Calculated properties

GaB2N2As(010) (Cm, monoclinic), 6.0-Å-thick slab | PBE+D3(BJ) (remark: doubtful: it includes the strain energy of another functional's geometry) | E_surf: 0.10 J m-2